At the HSE06 level, trigonal CsLiCeBr$_6$ (cesium lithium cerium bromide) (P$\bar{3}$1c) shows a calculated band gap of 2.68 eV.